[r2SCAN+rVV10] RbAmPS4 [P21/m, No. 11]: magnetisation = 0.46 T
[r2SCAN+U] ScCr(BO3)2 [R-3]: magnetisation = 0.37 T
[r2SCAN meta-GGA] CrV2Te4 [Cm, No. 8]: magnetisation = 0.54 T, spin polarisation at Fermi level = 95 %
[r2SCAN meta-GGA] ZrTi6Ge4 [R-3m, No. 166]: magnetisation = 0.22 T, spin polarisation at Fermi level = -6 %
[r2SCAN+rVV10] KEuI3 [Cmcm, No. 63]: magnetisation = 0.39 T
[r2SCAN+rVV10] Li2Tl2USe4 [C2/m, No. 12]: magnetisation = 0.10 T
[r2SCAN+U+rVV10] KSrCrCl6 [P-31c, No. 163]: magnetisation = 0.14 T
[r2SCAN+U] Sr2Ca6Mn8O21 [P1]: magnetisation = 0.79 T, spin polarisation at Fermi level = 100 %